Simulation summary

a shorted capacitor of polar (Pca21) Hf0.5Zr0.5O2 (111) between Ru(0001) electrodes, 6 cation planes thick, ordered alloy, hcp Ru strained to fit the film, abrupt single-domain model, polarization counted from cubic fluorite, with Pt in place of the metal of the electrode's first plane at its top interface, polarized away from the top interface by HSE06 band edges on the r2SCAN+rVV10 line-up (remark: this method missed its lab check) => conduction-band offset from the electrode Fermi level (P away from the interface) 2.75 eV, electron SBH at the interface on the head side of the polarization vector 2.49 eV, E_F − E_V at the interface that the polarisation points away from 2.99 eV, depth of the valence-band maximum below the electrode Fermi level (P toward the interface) 3.26 eV
PbZr0.5Ti0.5O3(001) thin-film capacitor (polar tetragonal P4mm phase) with O-terminated IrO2(101) electrodes at zero bias (short circuit), 11 cation planes thick, ending in PbO, ordered alloy, rutile IrO2 strained to fit the film, single domain by RPBE on r2SCAN+rVV10 geometries (remark: the same calculation in HSE06 missed its lab check; the electrode is strained by up to 5.9%; an interface reacted) => conduction-band offset from the electrode Fermi level (P away from the interface) 1.50 eV, electron SBH at the interface on the head side of the polarization vector 1.05 eV, E_F − E_V at the interface that the polarisation points away from 0.99 eV, depth of the valence-band maximum below the electrode Fermi level (P toward the interface) 1.44 eV
shorted Pt(110)/t-Hf0.5Zr0.5O2(100) (P42/nmc)/Pt(110) capacitor, 8 cation planes thick, ordered alloy, clamped to the polar phase's lattice, pseudocubic indices, fourfold axis in the plane along the polar phase's long axis, fcc Pt strained to fit the film, abrupt single-domain model by r2SCAN+rVV10 (remark: the same calculation in HSE06 missed its lab check; the electrode is strained by up to 5.7%; an electrode reconstructed) => (φ_n,top + φ_n,bottom)/2 2.20 eV, two-interface average hole barrier Φ_h 2.56 eV
(0001)-oriented wurtzite Al0.67Sc0.33N between short-circuited titanium-terminated TiN(111) electrodes, 8 cation planes thick, ordered alloy with zigzag chains of the rarer cation, rock-salt TiN strained to fit the film, single domain, with In in place of all the outermost cations at its top interface, polarized away from the top interface by LDA on r2SCAN+rVV10 geometries (remark: the same calculation in HSE06 missed its lab check; the electrode is strained by up to 5.6%; an interface reacted) => conduction-band offset from the electrode Fermi level (P away from the interface) 1.53 eV, electron SBH at the interface on the head side of the polarization vector 1.30 eV, E_F − E_V at the interface that the polarisation points away from 1.12 eV, depth of the valence-band maximum below the electrode Fermi level (P toward the interface) 1.35 eV